Computed values

The reaction AlCl3(g) → AlCl2* + Cl* (dissociative adsorption) at the two atoms of one dimer (bare Si and bare Si) on otherwise Cl-terminated Si(001)-(2×1) (computational cell spanning 2.36 nm^2) was studied in transition-state theory on rev-vdW-DF2//r2SCAN+rVV10 (remark: r2SCAN+rVV10 missed its lab check on barriers), where its decadic logarithm of the unimolecular rate constant (s⁻¹) for reaction of the adsorbed complex at 400 °C equals 11.9, its decadic logarithm of the unimolecular rate constant (s⁻¹) for reaction of the adsorbed complex at 600 °C equals 12.0, its decadic logarithm of the unimolecular rate constant (s⁻¹) for reaction of the adsorbed complex at 800 °C equals 12.1 and its decadic logarithm of the unimolecular rate constant (s⁻¹) for reaction of the adsorbed complex at 1000 °C equals 12.2.
the reaction CH2N* → CH2* + N* on Cu(111) was studied in optB88-vdW//rev-vdW-DF2 (remark: not checked against measurements), where its reaction energy for separately adsorbed reactants and products equals 1.94 eV.
Within PBE0-D3(BJ)//ωB97X-D3(BJ), gaseous TiCl3I (name: trichloroiodotitanium) is found to have a first vertical ionization energy of 10.01 eV.
Within DFT-r2SCAN, an O atom (bonded to 3 Ga; 3.04 Å from the defect) at interstitial H (charge -1; as H on metal; nearest metals Zn at 1.6 Å, In at 2.1 Å, Ga at 2.3 Å, Ga at 2.9 Å and Ga at 3.0 Å) in amorphous InGaZnO4 (cooled at 270 K/ps) (remark: such values missed their lab check; a learned potential made the glass; usually not the lowest form at this charge) is found to have a ¹⁷O quadrupole coupling constant (C_Q) of 4.86 MHz and a ηQ of 0.58.
Within r2SCAN-D4//ωB97X-D3(BJ), the gas-phase ion-pair formation e⁻ + Rh(C5Me5)(CO)2 → Rh(CO)2⁻ + C5Me5⁺ + e⁻ (remark: not checked against measurements) is found to have a thermochemical threshold Eth(0 K) of 8.01 eV.
Within rev-vdW-DF2, solid Rh2(C11H19N2)4 (C11H19N2 has SMILES CC(C)(C)c1cc(C(C)(C)C)[n-]n1) (molecular solid crystallizing in C2/c, primitive cell containing 2 formula units) is found to have an average Rh-N bond distance of 2.059 angstrom, a mean bridged Rh-Rh distance of 2.315 Å, a shortest intermolecular hydrogen–hydrogen contact distance of 2.14 angstrom, a closest approach of carbon and hydrogen atoms in different molecules of 2.88 angstrom and a shortest intermolecular carbon–carbon contact distance of 3.52 angstrom.
The band of the bend of OH bonded to Si (the highest in wavenumber of 3 such; one mode per cell) at the reacting site before the step O-H* + SiH3(NiPr2) → O-SiH3* + HNiPr2 on amorphous SiO2 with 4.1 OH per nm² (1.5 nm² cell) was studied in DFT-PBEsol (remark: not checked against measurements; one small patch, and a learned potential made the glass; rough, from few k-points), where its IR intensity per cell summed over both in-plane directions equals 270 km/mol.
Within r2SCAN with HSE06 band edges, vanadium (V, which isn't a vacancy) on In's site in bixbyite In2O3 in Ia-3 (on the 24d site with 6 O neighbours at a mean 2.19 Å, in the growth that favours it most, with chemical potentials relative to the elements of -2.06 eV for V and -0.02 eV for In) (remark: not checked against measurements) is found to have a formation energy at the VBM for charge state +2 of -4.27 eV and a formation energy (EF = Eg/2) of -1.67 eV.
Within r2SCAN+rVV10, an anatase TiO2 supercell of 8 formula units with 2 Ti replaced by Al and 1 O vacancy (lowest arrangement found, (001) film at +2% biaxial strain, space group P-1) (remark: not checked against measurements) is found to have a ΔE_strain relative to the unstrained structure of 12.9 meV per formula unit and a ½(σ11 + σ22) in the film plane (positive when tensile) of 2.7 GPa.
Within rev-vdW-DF2 on r2SCAN+rVV10 geometries, single Pb atom on suspended single-layer 1H-MoSe2 with one V_Se in the top face (remark: not checked against measurements) is found to have a through-sheet diffusion barrier from above, starting at the landing site of 6.37 eV and an energy barrier for penetration through the sheet from below, measured from the landing site of 4.32 eV.
the gas-phase ion-pair formation e⁻ + WCpH2 → WCpH⁺ + H⁻ + e⁻ was studied in ωB97M-V//ωB97X-D3(BJ) (remark: not checked against measurements; a ground state's spin is unsure), where its thermochemical threshold Eth(0 K) equals 8.66 eV.
Within r2SCAN+rVV10, the removal of one surface atom as RuOF4(g) on Ru(0001), with a quarter layer of O in hcp hollows (2×2), after adsorbing 23.8 F per nm² (1.01 nm² cell) (remark: not checked against measurements; a rebuilt layer, which a real surface needn't reach; an upper bound) is found to have an energy required for removal at the least strongly held site found, any ligands being taken from the surface of 4.01 eV.
Within r2SCAN-D4//ωB97X-D3(BJ), the gas-phase dissociative ionization e⁻ + SiCl(NH2)3 → SiCl(NH2)2 + NH2⁺ + 2 e⁻ (remark: not checked against measurements) is found to have a thermochemical threshold Eth(0 K) of 15.53 eV.
Within rev-vdW-DF2, CH2C(CH)CH adsorbed on Ru/Si-terminated CsCl-type RuSi(110) is found to have a total net Bader charge summed over the adsorbate atoms of -1.75 e, a work function change upon adsorption at one adsorbate per 0.97 nm² of -0.63 eV and a highest harmonic vibrational frequency of the adsorbate of 3118 cm⁻¹.
wz-Al0.75Sc0.25N containing substitutional C and O at anion-site fractions of 2.08% and 2.08%, respectively (zero external stress, random alloy modelled by one Al36Sc12CN46O SQS, no domain walls) was studied in DFT (LDA) (remark: not checked against measurements), where its second-order elastic constant C11 equals 328 GPa, its second-order elastic constant C12 equals 159 GPa, its second-order elastic constant C13 equals 135 GPa, its second-order elastic constant C33 equals 222 GPa and its second-order elastic constant C44 equals 105 GPa.
Within RPBE//rev-vdW-DF2, Si-terminated TaSi2(10-12) with an adlayer of Br atoms (periodic surface cell of 1.53 square nanometres) (remark: not checked against measurements; the surface itself rearranges; at best metastable in rev-vdW-DF2; may be far too high, as forms that rebuild the surface were set aside) is found to have an adsorbate formation energy averaged over the layer, 11.8 nm⁻², with the chemical potential set by Br2(g) of -0.49 eV.